Computed values

Fe2MnAl in F-43m, #216 by r2SCAN → volume 12.6 Å3/atom